Calculated properties

Within r2SCAN on r2SCAN+rVV10 geometries, a surface Ru atom (bonded to O and 9 Ru, and to O of the adsorbate; 1.1 Å below the adsorbate-free surface's top heavy atom; one of 4 alike) beside reacted O2 (split into 2 × O (on Ru)) on Ru(0001) with one hcp-bound O atom per four top-layer Ru atoms (2×2 periodicity) (adsorbate coverage of 0.99 per nm²) (remark: other products may be lower) is found to have a Q_Bader of Ru (ground state) of 0.45 e, an atoms-in-molecules (AIM) charge on Ru with the core vacancy present and its charge counted of 0.12 e and an initial-state Ru 3d5/2 CLS range over like atoms (max − min) of 0.06 eV.